| formula | space group | case | method | remark | log10 of the oxygen solubility (atoms per host atom) at 100 °C | log10 of the oxygen solubility (atoms per host atom) at 400 °C | log10 of the oxygen solubility (atoms per host atom) at 800 °C |
|---|---|---|---|---|---|---|---|
| hexagonal Re (rhenium) | #194 | point defect O_i, H2O and H2 partial pressures of 1 bar each, compound formation neglected | RPBE on rescaled r2SCAN geometries | the same calculation in r2SCAN missed its lab check on heats of solution | -40.0 | -23.2 | -15.3 |
| hexagonal NbB2 (niobium diboride) | #191 | point defect O_i, H2O and H2 partial pressures of 1 bar each, compound formation neglected | RPBE on rescaled r2SCAN geometries | not checked against measurements; the real crystal is probably full of vacancies, unlike this ideal one | -61.1 | -34.9 | -22.6 |